- Ga$_{2}$AgAu$_{2}$Sc(11$\bar{2}$0) surface in P$\bar{3}$m1, film thickness 8.9 Å: DFT-LDA E$_{vac}$ − E$_{F}$ 4.64 eV
- ZrAuInTe$_{3}$(010) surface in Cmcm, film thickness 22.4 Å: SG4 E$_{vac}$ − E$_{F}$ 3.92 eV
- W5Mo4 in C2/m, (100) surface, 9.4 Å film: HSE06 hybrid DFT E$_{vac}$ − E$_{F}$ 3.90 eV
- Al$_{5}$Cu(101) surface in P4/mmm, film thickness 5.4 Å: DFT-LDA E$_{vac}$ − E$_{F}$ 4.26 eV
- Pt$_{4}$V(110) surface in I4/m, film thickness 8.7 Å: HSE06 hybrid DFT E$_{vac}$ − E$_{F}$ 5.03 eV
- Au$_{2}$Zr(100) surface in I4/mmm, film thickness 5.3 Å: BEEF-vdW E$_{vac}$ − E$_{F}$ 4.47 eV
- HgYb(110) surface in Pm$\bar{3}$m, film thickness 15.6 Å: r2SCAN+SOC E$_{vac}$ − E$_{F}$ 3.40 eV
- Ni$_{5}$Cr(110) surface in P4/mmm, film thickness 6.9 Å: GGA-PBEsol (remark: doubtful) E$_{vac}$ − E$_{F}$ 4.91 eV
- Bi$_{2}$Sb$_{2}$Se$_{3}$Te$_{3}$, neutral Sb-on-Te antisite defect (6-fold site) in a sheet, supercell of 20 atoms: GGA-PBEsol (remark: doubtful) E$_{vac}$ − E$_{F}$ 5.19 eV
- In$_{3}$Hf$_{2}$Mg(110) surface in P4/mmm, film thickness 6.6 Å: vdW-DF3-opt1 E$_{vac}$ − E$_{F}$ 4.14 eV
- Zn$_{2}$CuMgSe$_{4}$(100) surface in I$\bar{4}$2m, film thickness 5.6 Å: r2SCAN meta-GGA E$_{vac}$ − E$_{F}$ 4.02 eV
- Pt$_{3}$Mn$_{2}$Ti(010) surface in Cmmm, film thickness 5.9 Å: r2SCAN+SOC (remark: not the ground state; doubtful) E$_{vac}$ − E$_{F}$ 4.62 eV
- InPt$_{2}$Ca(10$\bar{1}$0) surface in P6$_{3}$/mmc, film thickness 7.9 Å: GGA-PBEsol E$_{vac}$ − E$_{F}$ 3.72 eV
- BiIrSb(100) surface in P2$_{1}$/c, film thickness 12.2 Å: GGA-PBEsol E$_{vac}$ − E$_{F}$ 4.47 eV
- LaYRuCu in F-43m, (110) surface, 9.8 Å film: GGA-PBEsol E$_{vac}$ − E$_{F}$ 2.97 eV
- Ni$_{6}$Sc$_{2}$Si, slab cut parallel to the (0001) plane, slab thickness of about 11 Å, surface indexed in the ordered cell: r2SCAN meta-GGA E$_{vac}$ − E$_{F}$ 4.55 eV
- AlPt$_{2}$Mg(100) surface in I4/mmm, film thickness 6.1 Å: vdW-DF3-opt2 E$_{vac}$ − E$_{F}$ 4.57 eV
- Ni$_{5}$Mg, slab cut parallel to the (010) plane, ~11 Å thick, outermost Ni replaced by Au: GGA-PBEsol E$_{vac}$ − E$_{F}$ 5.24 eV
- Ni$_{5}$Fe$_{2}$(001) surface in C2/c, film thickness 12.7 Å: HSE06 hybrid DFT E$_{vac}$ − E$_{F}$ 4.02 eV
- titanium diselenide(001) surface in Fd$\bar{3}$m, film thickness 12.6 Å: optB88-vdW E$_{vac}$ − E$_{F}$ 5.74 eV
- Hf3Zr3AuSb2 in P-62m, (10-10) surface, 20.0 Å film: HSE06 hybrid DFT E$_{vac}$ − E$_{F}$ 4.07 eV
- RhSb$_{3}$S$_{8}$ in R$\bar{3}$m, two-dimensional crystal, number of layers: 2: DFT-LDA E$_{vac}$ − E$_{F}$ 5.41 eV
- La4SnSe3 in I4/mmm, (100) surface, 9.2 Å film: r2SCAN meta-GGA E$_{vac}$ − E$_{F}$ 2.81 eV
- Zr$_{12}$S$_{6}$Se$_{17}$Cl, two-dimensional crystal: r2SCAN meta-GGA (remark: doubtful) E$_{vac}$ − E$_{F}$ 5.01 eV
- La5P4S in I4/mmm, (100) surface, 8.4 Å film: r2SCAN meta-GGA E$_{vac}$ − E$_{F}$ 2.59 eV
- BiAgSr(001) surface in P4/nmm, film thickness 15.0 Å: r2SCAN meta-GGA E$_{vac}$ − E$_{F}$ 2.41 eV
- BaPd2Ga in P63/mmc, (10-10) surface, 7.6 Å film: HSEsol E$_{vac}$ − E$_{F}$ 3.08 eV
- WNi2Cu in P4/mmm, (110) surface, 5.6 Å film: r2SCAN meta-GGA E$_{vac}$ − E$_{F}$ 4.69 eV
- Pb$_{3}$Li$_{8}$(110) surface in C2/m, film thickness 12.1 Å: GGA-PBEsol E$_{vac}$ − E$_{F}$ 3.36 eV
- MgTi5 in P-6m2, (11-20) surface, 7.3 Å film: r2SCAN+rVV10 E$_{vac}$ − E$_{F}$ 3.45 eV
- Ga$_{2}$Pd$_{2}$La(100) surface in P4/nmm, film thickness 6.6 Å: GGA-PBEsol E$_{vac}$ − E$_{F}$ 3.82 eV
- ordered Hf$_{2}$Sn$_{0.5}$Ge$_{0.5}$(101) surface in P4/mcc, film thickness 4.2 Å: r2SCAN meta-GGA E$_{vac}$ − E$_{F}$ 3.84 eV